Computed values

orthorhombic Mn5Ge (Cmmm, No. 65) | r²SCAN (remark: doubtful) | near-Fermi-level density of states (DOS, window half-width ≈ 0.2 eV): 0.735 states/eV per atom | electron spin polarization in an energy window around EF: 14.79 % | maximum local spin moment: 3.074 Bohr magnetons
cubic MnAu2Zn (Fm-3m, No. 225), (1 1 0) slab, 6.6 Å thick film | optPBE-vdW | near-Fermi-level density of states (DOS, window half-width ≈ 0.2 eV): 0.463 states/eV per atom | electron spin polarization in an energy window around EF: -26.24 % | maximum local spin moment: 4.051 Bohr magnetons
orthorhombic EuIrSn2 (Cmcm, No. 63), (0 1 0) slab, 5.5 Å thick film | r²SCAN | near-Fermi-level density of states (DOS, window half-width ≈ 0.2 eV): 1.127 states/eV per atom | electron spin polarization in an energy window around EF: 51.59 % | maximum local spin moment: 6.514 Bohr magnetons
orthorhombic Ca3Ga2Ge2 (Immm, No. 71) | PBEsol | near-Fermi-level density of states (DOS, window half-width ≈ 0.2 eV): 0.262 states/eV per atom
monoclinic Zr2VS4Te2 (Cm, No. 8), two-dimensional (2D) nanosheet, 2 layers thick | r2SCAN+D3(BJ) | near-Fermi-level density of states (DOS, window half-width ≈ 0.2 eV): 0.339 states/eV per atom | electron spin polarization in an energy window around EF: 64.92 % | maximum local spin moment: 1.520 Bohr magnetons
NbAu (P4/mmm), (110) surface, 8.0 Å film | mBEEF | near-Fermi-level density of states (DOS, window half-width ≈ 0.2 eV): 0.939 states/eV per atom
tetragonal UCuSb2 (P4/nmm, No. 129) | HSE06 | near-Fermi-level density of states (DOS, window half-width ≈ 0.2 eV): 0.370 states/eV per atom | electron spin polarization in an energy window around EF: 51.52 % | maximum local spin moment: 2.216 Bohr magnetons
monoclinic Cs2TaF2Br4 (C2/m, No. 12) | HSE06 | near-Fermi-level density of states (DOS, window half-width ≈ 0.2 eV): 0.494 states/eV per atom